With r2SCAN meta-GGA, we obtain for Y3Mg3RhIr2 (P-62m) a Vzz(Y) of 3.80 ×10²¹ V/m², an Y quadrupolar asymmetry parameter ηQ of 0.55, a Vzz(Mg) of -0.83 ×10²¹ V/m², a Mg quadrupolar asymmetry parameter ηQ of 0.15, a Mg quadrupolar coupling magnitude of 3.98 MHz and a highest pure quadrupole resonance frequency of magnesium of 1.19 MHz.
With r2SCAN meta-GGA, we obtain for CaMgRh2Ge2 (P4mm) a Vzz(Ca) of -2.57 ×10²¹ V/m², a Ca quadrupolar asymmetry parameter ηQ of 0.00, a Ca quadrupolar coupling magnitude of 2.54 MHz, a highest pure quadrupole resonance frequency of calcium of 0.544 MHz, a Vzz(Mg) of -0.55 ×10²¹ V/m² and a Mg quadrupolar asymmetry parameter ηQ of 0.00.
Calculations on Am2Cs2O7Ra (#139) with r2SCAN meta-GGA yield a Vzz(Cs) of 2.45 ×10²¹ V/m², a Cs quadrupolar asymmetry parameter ηQ of 0.00, a Cs quadrupolar coupling magnitude of 0.203 MHz, a highest pure quadrupole resonance frequency of cesium of 0.044 MHz, a Vzz(Ra) of -6.10 ×10²¹ V/m² and a Ra quadrupolar asymmetry parameter ηQ of 0.00.
With r2SCAN+rVV10, we obtain for Br4Cl2Rb2Tc (#139) a Vzz(Cl) of 14.1 ×10²¹ V/m², a Cl quadrupolar asymmetry parameter ηQ of 0.00, a Cl quadrupolar coupling magnitude of 27.8 MHz and a highest pure quadrupole resonance frequency of chlorine of 13.9 MHz.
Calculations on LaNa2S4Sb (#74) with r2SCAN meta-GGA yield a Vzz(La) of -5.35 ×10²¹ V/m², a La quadrupolar asymmetry parameter ηQ of 0.32, a La quadrupolar coupling magnitude of 26.7 MHz, a highest pure quadrupole resonance frequency of lanthanum of 5.66 MHz, a Vzz(Sb) of -1.34 ×10²¹ V/m² and a Sb quadrupolar asymmetry parameter ηQ of 0.00.
Calculations on CTi2Zn (#166) with r2SCAN meta-GGA yield a Vzz(Ti) of 3.12 ×10²¹ V/m², a Ti quadrupolar asymmetry parameter ηQ of 0.00, a Ti quadrupolar coupling magnitude of 18.6 MHz, a highest pure quadrupole resonance frequency of titanium of 3.99 MHz, a Vzz(Zn) of -8.54 ×10²¹ V/m² and a Zn quadrupolar asymmetry parameter ηQ of 0.00.
Calculations on LaAu6Ga4 (P-6m2) with r2SCAN meta-GGA yield a Vzz(La) of -5.59 ×10²¹ V/m², a La quadrupolar asymmetry parameter ηQ of 0.00, a La quadrupolar coupling magnitude of 27.9 MHz and a highest pure quadrupole resonance frequency of lanthanum of 5.97 MHz.
Calculations on Ag2CaZn9 (#166) with r2SCAN meta-GGA yield a Vzz(Ca) of 1.34 ×10²¹ V/m², a Ca quadrupolar asymmetry parameter ηQ of 0.00, a Ca quadrupolar coupling magnitude of 1.32 MHz, a highest pure quadrupole resonance frequency of calcium of 0.283 MHz, a Vzz(Ag) of 0.27 ×10²¹ V/m² and an Ag quadrupolar asymmetry parameter ηQ of 0.00.
With r2SCAN meta-GGA, we obtain for Al3Ca3RhSi2 (#189) a Vzz(Al) of -1.65 ×10²¹ V/m², an Al quadrupolar asymmetry parameter ηQ of 0.45, an Al quadrupolar coupling magnitude of 5.84 MHz, a highest pure quadrupole resonance frequency of aluminum of 1.69 MHz, a Vzz(Si) of -4.80 ×10²¹ V/m² and a Si quadrupolar asymmetry parameter ηQ of 0.00.
Calculations on Fr2S2SeSn (#12) with r2SCAN+rVV10 yield a Vzz(Sn) of -14.1 ×10²¹ V/m², a Sn quadrupolar asymmetry parameter ηQ of 0.89, a Vzz(Se) of 39.4 ×10²¹ V/m² and a Se quadrupolar asymmetry parameter ηQ of 0.06.
Calculations on AgCa3Sr (#11) with r2SCAN meta-GGA yield a Vzz(Sr) of -2.03 ×10²¹ V/m², a Sr quadrupolar asymmetry parameter ηQ of 0.07, a Sr quadrupolar coupling magnitude of 15.0 MHz, a highest pure quadrupole resonance frequency of strontium of 2.50 MHz, a Vzz(Ag) of -4.61 ×10²¹ V/m² and an Ag quadrupolar asymmetry parameter ηQ of 0.90.
Calculations on CuAl6Si2 (P-62m) with r2SCAN meta-GGA yield a Vzz(Cu) of -1.16 ×10²¹ V/m², a Cu quadrupolar asymmetry parameter ηQ of 0.00, a Cu quadrupolar coupling magnitude of 6.19 MHz, a highest pure quadrupole resonance frequency of copper of 3.10 MHz, a Vzz(Si) of 0.77 ×10²¹ V/m² and a Si quadrupolar asymmetry parameter ηQ of 0.00.
Calculations on Ce(AsO4)F (Pnma) with r2SCAN meta-GGA yield a Vzz(F) of 6.00 ×10²¹ V/m² and a F quadrupolar asymmetry parameter ηQ of 0.52.
Calculations on BaBiO8P2 (#147) with r2SCAN meta-GGA yield a Vzz(Ba) of 6.44 ×10²¹ V/m², a Ba quadrupolar asymmetry parameter ηQ of 0.00, a Ba quadrupolar coupling magnitude of 36.7 MHz, a highest pure quadrupole resonance frequency of barium of 18.4 MHz, a Vzz(Bi) of -10.3 ×10²¹ V/m² and a Bi quadrupolar asymmetry parameter ηQ of 0.00.
With r2SCAN meta-GGA, we obtain for AlCu6Zn5 (#65) a Vzz(Al) of -0.07 ×10²¹ V/m², an Al quadrupolar asymmetry parameter ηQ of 0.34, an Al quadrupolar coupling magnitude of 0.257 MHz and a highest pure quadrupole resonance frequency of aluminum of 0.075 MHz.
With r2SCAN meta-GGA, we obtain for Pd2Bi2Te (Cmc21) a Vzz(Te) of 18.2 ×10²¹ V/m² and a Te quadrupolar asymmetry parameter ηQ of 0.13.